Within B3LYP-D4/C-PCM with 12 explicit outer waters, [Pd(C2O4)(OH)(H2O)]− in water (square planar, singlet, ligand bound by 2 carboxyl O; ligand, in any protonation state: oxalate) is found to have a mean bond length from Pd to the ligand's carboxyl O of 2.034 Å, a mean bond length from Pd to hydroxide of 2.000 Å, a mean bond length from Pd to water of 2.066 Å, a number of hydrogen bonds donated to the outer waters of 3 and a number of hydrogen bonds accepted from the outer waters of 6.